gas-phase dissociative electron attachment e⁻ + IrCp(chd) → IrCp⁻ + chd, chd: 1,3-cyclohexadiene; r2SCAN-D4//ωB97X-D3(BJ) (remark: not checked against measurements); thermodynamic threshold energy at 0 K: 3.62 eV
shorted FeCAP made of (001)-oriented Pca21 ZrO2 and (111)-oriented, carbon-terminated TaC electrodes, 8 cation planes thick, rock-salt TaC strained to fit the film, abrupt single-domain model, polarization counted from cubic fluorite, at the interface that the polarization points toward; r2SCAN+rVV10 (remark: not checked against measurements; an electrode reconstructed; the film reconstructed here); interfacial Zr–Ta contact density (Zr in the film, Ta in the electrode): 20.0 per nm²; shortest Zr(film)–Ta(electrode) distance: 2.97 Å; avg. contact length, film Zr to electrode Ta: 3.69 Å
electron-attachment-induced cleavage of vapor-phase GeHBr3 into neutral GeBr3 and the atomic hydrogen anion; PBE0-D3(BJ)//ωB97X-D3(BJ) (remark: not checked against measurements); thermodynamic threshold energy at 0 K: 2.41 eV
t-phase (P42/nmc) HfO2 with Si dopants on 3.12% of cation sites and non-charge-compensating vacancies on 1.56% of O sites, no applied stress, one SQS realization with cell contents Hf31SiO63; GGA-PBEsol (remark: not checked against measurements; the cell is held, and may deform if free); mean high-frequency relative permittivity: 5.30